Simulation summary

| formula | space group | functional | bulk modulus [GPa] |
|---|---|---|---|
| Ge1 Hf1 N8 Si4 | Pm | GFN1-xTB (tight binding) | 125 |